Computed values

Compound & Functional & Remark & Result \\
\hline
tantalum (110) on a tantalum hemicarbide (01−11) (anti-CdI2 structure) substrate & r2SCAN+rVV10 & - & work of separation (WoS) 4.52 J/m2; min(W_sep, 2γ_metal) 4.52 J/m2; Young's contact angle 54.6 °; interlayer distance at the interface 2.13 Å \\
Rb2PtC2 (10-10) on top of zinc telluride (110) & r2SCAN+rVV10 & - & work of interfacial separation 0.190 J/m2; shortest interatomic distance across the interface 3.49 Å; interface dipole potential -1.63 eV \\
silver (100) on top of germanium (111), coincidence cell 3 & r2SCAN+rVV10 & this method failed a lab check: work of separation & work of interfacial separation 1.97 J/m2 \\
sodium bismuthate (0001)/rhombohedral alumina (0001) interface & r2SCAN+rVV10 with HSE06 band edges & - & valence-band edge of NaBiO3 above that of Al2O3 -1.44 eV; conduction-band edge of NaBiO3 above that of Al2O3 -7.00 eV \\
palladium (111)/Ba2ZnSb2 (010) & r2SCAN+rVV10 with HSE06 band edges & this method failed a lab check: a barrier's change between two metals on one substrate & n-type Schottky barrier height 0.328 eV; p-type Schottky barrier height 0.287 eV \\
Fd-3m Ge(110) on Fd-3m ZnGa2O4(110), fit 2 & r2SCAN+rVV10 & - & work of interfacial separation 1.25 J/m2; shortest interatomic distance across the interface 1.85 Å; interface dipole potential -0.101 eV \\
zinc-blende boron nitride (110) on top of silica (001) [I-42d], coincidence cell 3 & r2SCAN+rVV10 & - & shortest interatomic distance across the interface 1.43 Å; interface dipole potential -1.06 eV \\
TiY–hafnium oxide interface & r2SCAN with HSE06 band edges & a learned potential made the glass; doubtful & p-type Schottky barrier height 4.57 eV \\